DFT results

Crystal, Symmetry, Method, Result
epsilon-Bi2O3, Pccn, HSE06 hybrid DFT, net moment 0.00 μB/atom
Au₂CaRbAs₂, P6̄m2, r2SCAN meta-GGA, shear modulus 22 GPa; Young's modulus 57 GPa